Computed values

Calculations on the O_B defect in YFeCo3B in P6/mmm (1-in-6 replacement) with HSEsol yield a near-Fermi-level density of states (DOS, window half-width ≈ 0.4 eV) of 0.239 states/eV per atom, a spin polarization P close to the Fermi level of 10.50 %, a total magnetic moment per cell of 38.97 μB and a largest single-site spin moment (m_max) of 3.167 μB.
Calculations on NbZn2Al in P4/mmm with OFR2 yield a near-Fermi-level density of states (DOS, window half-width ≈ 0.4 eV) of 0.242 states/eV per atom.
Calculations on the Ta_V defect in 1T-vanadium disulfide (1-in-9 replacement) with HISS yield a total magnetic moment per cell of 9.004 μB and a largest single-site spin moment (m_max) of 1.380 μB.
With hybrid DFT (HSE06), we obtain for Mn3Pt2Ni5 in Pmmm a calculated E_gap of 0.00 eV.
With PET-OMAD-S (machine-learned potential), we obtain for the (110) surface of LiScIrSb in F-43m (9.0 Å film) a surface energy per unit area of 1.10 J m-2.
Calculations on RuCo3 in P-3m1 with HSEsol yield a calculated E_gap of 0.00 eV.
With PET-MAD-S 1.6 (machine-learned potential), we obtain for the Pb_Al defect (next to 4 Ag and 8 Al) in Ag6Al5 in Cm (1-in-15 replacement) a substitutional energy of 1.15 eV.
With r2SCAN+D3(BJ), we obtain for VSn2S4Se2 in C2/m (remark: doubtful: the cells may differ in a second way, such as a distortion that only some of them made, so their differences needn't come from the stated change) a calculated E_gap of 0.00 eV.
With hybrid DFT (HSE06), we obtain for a neutral Al vacancy in TaPtAl in F-43m (24-atom cell) (remark: doubtful: the moment doesn't fit the electron count, so bands are partly filled on this k-mesh) a calculated gap between the highest occupied and lowest unoccupied levels of 0.000 eV, a total magnetic moment per cell of 1.25 μB and a largest single-site spin moment (m_max) of 0.217 μB.
With hybrid DFT (HSE06), we obtain for the In_Si defect in Co2ZrSi2 in I4/mmm (1-in-10 replacement) (remark: doubtful: it includes the strain energy of another functional's geometry) a substitutional energy of 3.25 eV.
Calculations on CoSeS in P213 with MACE-MPA-0 (machine-learned potential) yield an E_form of -0.31 eV/atom.
With PBEsol+DMFT, we obtain for FeC6Sn2N6 in P-3 a max. long-lived d moment (PM state) of 0.030 μB and a largest instantaneous d-electron local moment of 1.436 μB.